compound  symmetry  system  functional  remark  result  experimental value
Pt2SnSi2  P63/mmc, No. 194  -  r²SCAN  -  density 10.64 g/cm³; energy above competing phases -23 meV/atom; cohesive energy 5.37 eV/atom; states at Fermi level 0.27 per eV per atom  -
Mg2AsN3  Cmc21  interstitial Na  the study of a defect (r2SCAN, against HSE06's band edges, with one trapped carrier's self-interaction removed)  -  defect's formation energy in mid-gap, under the growth that favours it 3.21 eV; interstitial's formation energy in mid-gap, from its element 2.13 eV  -
Zr2Co3Ge4  Cmce, No. 64  no spin  r²SCAN  -  density 8.32 g/cm³; cohesive energy 5.04 eV/atom; states at Fermi level 0.547 per eV per atom  -
GdNiSi2  Cmcm  -  r²SCAN  -  shear modulus 74 GPa; Young's modulus 186 GPa  -
MgZnS2  Pna21  -  HSE06  -  net moment 0.00 μB per atom  -
Cu8Mn7FeO16  P-1, No. 2  -  r2SCAN+U  the magnetic order is undecided  net moment 0.03 μB per atom  -
SrAl2Te4  P4/nbm, No. 125  -  r2SCAN+rVV10  -  density 4.69 g/cm³; energy above competing phases -41 meV/atom; cohesive energy 3.78 eV/atom  -
Mo3B  Cmcm, No. 63  -  r²SCAN  -  density 9.43 g/cm³; energy above competing phases 79 meV/atom; cohesive energy 5.95 eV/atom; states at Fermi level 0.63 per eV per atom  -
(01-2)-oriented NiV9O15 surface  P-1, No. 2  -  RPBE  -  adsorption energy of CO by RPBE -1.505 eV  -
BaGaF5  P212121  -  HSE06  -  computed least direct gap 8.54 eV; computed band gap with spin-orbit coupling 8.52 eV  -
Ag3PTe4  Pmn21, No. 31  -  HSE06  -  computed least direct gap 0.63 eV  -
Fe7Co2  P-3m1, No. 164  -  OFR2  -  energy of formation -0.06 eV per atom  -
PoO2 (polonium dioxide)  Pbca, No. 61  (102) slab  r²SCAN  -  surface energy 0.57 J/m²  -
(31-1)-oriented TlAuBr4 surface  C2/c, No. 15  -  r2SCAN+rVV10  -  surface energy 0.23 J/m²  -
Hf6Ir7Al16  Fm-3m, No. 225  -  r²SCAN  -  volume 15.8 Å³ per atom  -
Ga5As3Te3  Pmm2  -  r2SCAN+rVV10  -  volume 26.2 Å³ per atom  -
(01-13)-oriented LaMg6Ge2 surface  P-3m1, No. 164  -  r²SCAN  -  work function 3.68 eV  -
rutile (titanium dioxide)  -  -  G0W0 with the Bethe-Salpeter equation (from r2SCAN)  -  computed optical gap by G0W0 and the Bethe-Salpeter equation 3.20 eV; energy of the lowest direct exciton by G0W0 and the Bethe-Salpeter equation 3.23 eV; computed binding energy of the exciton that the optical gap counts 0.23 eV  band gap = 3.02 eV (rutile, direct)
MgAl2Te4  I-4, No. 82  -  r2SCAN+rVV10  -  density 4.33 g/cm³; energy above competing phases -19 meV/atom; cohesive energy 3.45 eV/atom  -
CaNbO4  P-1, No. 2  -  r²SCAN  -  bulk modulus 98 GPa  -
Dy2Rh3Si5  C2/c  (20-1) surface  r²SCAN  -  work function 4.13 eV  -
Mg3AuAl4(HPO4)4(PO4)4·8H2O  P1, No. 1  -  r²SCAN  -  volume 10.2 Å³ per atom  -
Ca3LaIr  C2/m, No. 12  -  r²SCAN  -  net moment 0.00 μB per atom  -
ordered Mg0.5Hg0.5Se  P-4m2, No. 115  -  r2SCAN+rVV10, without spin-orbit coupling, over all directions  -  mean electron mass 0.13 electron masses  -
delafossite CuFeO2  R-3m  neutral O vacancy  r2SCAN+U  -  change of the net moment by a vacancy 0.00 μB  -
(10-12)-oriented ErAgTe2 surface  P3m1, No. 156  -  r²SCAN  -  surface energy 0.31 J/m²  -
Zn2SiO4 (zinc silicate)  I-42d, No. 122  -  HSE06  -  computed band gap 4.73 eV  Zn2SiO4 (willemite, R-3): band gap = 5.4 eV
(100)-oriented C15 TaV2 surface  Fd-3m, No. 227  -  r²SCAN  -  surface energy 3.02 J/m²  -
ZrWSi  Pnma  (210) surface  PBEsol  -  work function 4.46 eV  -
GaZr4N3  P63/mmc  (10-11) surface  PBEsol  -  surface energy 2.07 J/m²  -
K2NiF4-type barium orthostannate  -  -  the study of doping limits (r2SCAN, against HSE06's band edges)  -  n-type doping limit below the conduction-band bottom -0.02 eV; p-type doping limit above the valence-band top 0.78 eV  -
ordered Mg0.125Cd0.875O  Cm, No. 8  -  HSEsol  -  computed band gap with spin-orbit coupling 1.34 eV; density 6.41 g/cm³; energy above competing phases 69 meV/atom  -